compound & space group & system & theory & remark & result \\
\hline
monoclinic HfO2 & P21/c & Nb on the Hf site adjacent to Ba on the Hf site, charge 0, spin 1/2, about C1 symmetry, nucleus: Hf with 7 O at 2.03 to 2.22 Å, 2.17 Å from the atom with the most spin & r²SCAN on HSE06 geometries & this charge is never the stable one & net spin on the atom (in its Voronoi cell) -0.007 electrons \\
3C-SiC & - & vacant Si site adjacent to B on the Si site, 3C polytype, charge -1, spin 1, about Cs symmetry, nucleus: B with 4 C at 1.66 to 1.79 Å, part of the defect, 4.96 Å from the atom with the most spin & HSE06 & the ground state is unsure; may be spin-contaminated & net spin on the atom (in its Voronoi cell) 0.006 electrons; net s spin on the atom (in its PAW sphere) 0.003 electrons; net p spin on the atom (in its PAW sphere) 0.011 electrons \\
Si & - & substitutional Te atom adjacent to a substitutional Sn atom, charge +1, spin 1/2, about C3v symmetry, nucleus: Si with 4 Si at 2.35 to 2.36 Å, 4.49 Å from the atom with the most spin, mean of 3 alike & r²SCAN on HSE06 geometries & probably depends on the cell's size & net spin on the atom (in its Voronoi cell) 0.002 electrons \\